1. ZrFeI3Cl3 (R3): r2SCAN+rVV10 maximum magnetic moment on an individual atom 3.49 μB, μ_0M_s 0.00 T
2. potassium lithium manganese oxide (K2Li3Mn3O8) (C2): r2SCAN+U maximum magnetic moment on an individual atom 3.12 μB, μ_0M_s 0.10 T, energy gain of the FM state over the most stable alternative spin configuration -14 meV per magnetic atom